Simulation summary

monoclinic MgSnP2O8 in C2/m, +1% biaxial strain in the (010) plane, other dimensions held by HSE06 → calculated E_g (direct) 4.947 eV